Computed values

[HSE06] tetragonal scheelite VBiO4 in I41/a, #88, (001) in-plane biaxial strain of +2%, no out-of-plane cell relaxation: calculated VBM–CBM gap = 3.40 eV